Crystal	Space group	Case	Method	Remark	Result
BiNiFeSbS2	P21	(021) surface	r²SCAN+rVV10	-	surface energy per unit area 0.80 J m⁻²
GaGe2Si15Te2	Cmc21	-	r²SCAN+D4	-	mean atomic volume 22.4 Å³ per atom
tetragonal K3NaIr8Zn4Ge8	P4mm, tetragonal	-	DFT (r2SCAN)	-	mean atomic volume 19.8 Å³ per atom
cubic PtCuBe4	F-43m, cubic	(100) facet	DFT (r2SCAN)	-	surface energy per unit area 2.29 J m⁻²
monoclinic Bi3SbTeSe3S4	Cm, monoclinic	-	hybrid DFT (HSE06)	-	theoretical bandgap 1.14 eV
triclinic Zn2Ga2S5	P1, triclinic	-	DFT (r2SCAN)	-	mean atomic volume 20.7 Å³ per atom
tetragonal MgBe2F6	I4/mmm, tetragonal	-	r²SCAN+U, scaled to measurement	-	r2SCAN+U-derived photon energy of Mn(II) emission 2.48 eV
monoclinic Mg30SiTe32	Cm, monoclinic	-	r²SCAN+rVV10	-	bulk modulus B 36 GPa
tetragonal Os2ZnGa2	I4/mmm, tetragonal	-	DFT (r2SCAN)	the magnetic order is undecided	maximum on-site magnetic moment 0.08 μB; magnetization 0.03 T; absolute value of the spin polarization at EF 19 %; energy of the lowest non-ferromagnetic order relative to the ferromagnetic state 0.0 meV per magnetic atom
Ti4MnCu4In2	I4mm	-	a learned potential, on a structure that the potential relaxed and DFT didn't	-	volume after relaxation with a machine-learning interatomic potential instead of DFT 15.32 Å³ per atom; MLIP formation energy (MLIP-relaxed structure, no DFT relaxation) -0.095 eV atom⁻¹; MLIP energy above competing phases (MLIP-relaxed structure, no DFT relaxation) 88 meV per atom
LiSrAs	P63/mmc	-	DD-RSH-CAM with spin-orbit coupling	-	theoretical bandgap 1.93 eV
trigonal HfCu2Si2	P-3m1, trigonal	-	DFT (r2SCAN)	-	net magnetic moment μ 0.00 μB/atom